DFT-r2SCAN predicts that tetragonal Cr2Th3N6 in I4/mmm has a magnitude of the Cr spin magnetic moment with spin-orbit coupling of 1.74 μ_B.